With r²SCAN+U, we obtain for LiV4OF7 (No. 99) a density of 3.98 g/cm³ and an energy above competing phases of 203 meV/atom.
Calculations on BaCrTeSe (No. 11) with PBE yield a density of 5.18 g/cm³, an energy above competing phases of 120 meV/atom and a cohesive energy of 3.77 eV/atom.